Calculated properties

Within r²SCAN, Ga3SbNAs3 [Amm2] (on the lattice of Ga3AlNAs3) is found to have an average nearest-neighbor distance of 2.246 Å and a mean distance d_avg of the 4 nearest atoms from the Sb site of 2.619 Å. CsLiGeF6 [P312, trigonal] (fixed RbLiGeF6 cell) was studied in r²SCAN, where its average nearest-neighbor distance equals 1.936 Å and its mean distance d_avg of the 6 nearest atoms from the Cs site equals 2.816 Å. CsLuSe2 [P63/mmc, hexagonal] (fixed CsLuS2 cell) was studied in r²SCAN, where its average nearest-neighbor distance equals 2.923 Å and its mean distance d_avg of the 3 nearest atoms from the Se site equals 2.766 Å. Ca4TeSeF4 [Cmmm] (+3% biaxial strain in the (001) plane, other dimensions held) was studied in HSE06, where its average nearest-neighbor distance equals 2.561 Å, its shortest F–neighbor distance in the first coordination shell equals 2.367 Å and its longest F–neighbour distance in the first coordination sphere equals 2.376 Å.